DFT results

We ran r2SCAN+rVV10 on one CH4 molecule on free-standing graphene with a six-atom hole (one ring) (dissociated and chemisorbed) (remark: one such state, which may not be the lowest) and found that its COM distance from the sheet midplane is 0.00 Å, its COM-to-defect-center distance projected onto the sheet plane is 1.17 Å, its Bader charge of the molecule's atoms together is 0.23 e, its shortest interatomic distance between the molecule's hydrogen and the sheet's carbon is 1.08 Å, its nearest guest–sheet C–C distance is 1.57 Å and its longest C-H distance between the molecule's formerly bonded atoms is 3.221 Å.